Crystal, Space group, Theory, Theoretical VBM–CBM gap [eV]
rhombohedral Nb3VTe8, R-3m, HSE06, 0.0
cubic Ba2BiFeO6, Fm-3m, r2SCAN+U, 0.4